Calculated properties

At the MACE-MPA-0 (machine-learned potential) level, Hf₂BiSb₃ (Fmm2) (remark: without LO-TO splitting) shows a highest Γ-point phonon frequency of 158 cm⁻¹.

According to MACE-MPA-0 (machine-learned potential), TaMoCo₅Rh (P4/mmm) (remark: without LO-TO splitting) has a highest Γ-point phonon frequency of 244 cm⁻¹.

According to HSE06, Mg2HfPb (P4/mmm) (remark: without LO-TO splitting) has a highest Γ-point phonon frequency of 262 cm⁻¹.

At the PBEsol level, BeHg₂Zn₂Se₅ (R3m) (remark: without LO-TO splitting) shows a highest Γ-point phonon frequency of 521 cm⁻¹.

According to SevenNet-l3i5 (machine-learned potential), GaBP₂ (P3m1) (remark: without LO-TO splitting) has a highest Γ-point phonon frequency of 771 cm⁻¹.

At the PET-OMAD-S (machine-learned potential) level, Hf₅W₄ (I4/mmm) (remark: without LO-TO splitting) shows a highest Γ-point phonon frequency of 168 cm⁻¹.

At the r²SCAN level, ordered Sr₀.₂₅Ca₀.₇₅Mg (P4/mmm) (remark: without LO-TO splitting) shows a highest Γ-point phonon frequency of 201 cm⁻¹.

At the HSE06 level, Ag2Zn3Ga3 (R32) (remark: without LO-TO splitting) shows a highest Γ-point phonon frequency of 248 cm⁻¹.

At the PBEsol level, AlBN₂ (P-4m2) (-1.5% (110) biaxial strain) (remark: without LO-TO splitting) shows a highest Γ-point phonon frequency of 1076 cm⁻¹.

At the PET-OMat-S (machine-learned potential) level, ordered Ga₀.₅Al₀.₅P₀.₅Sb₀.₅ (Pmc2₁) (remark: without LO-TO splitting) shows a highest Γ-point phonon frequency of 413 cm⁻¹.

According to PET-OMat-S (machine-learned potential), Pb₂SnZn₂Se₅ (I4mm) (remark: without LO-TO splitting) has a highest Γ-point phonon frequency of 199 cm⁻¹.

According to PET-OMat-S (machine-learned potential), H₆FeO₃F₃ (R3m) (remark: not the ground state; doubtful: it relaxed to a cell whose proportions differ from the given one's by over 8%; without LO-TO splitting) has a highest Γ-point phonon frequency of 3215 cm⁻¹.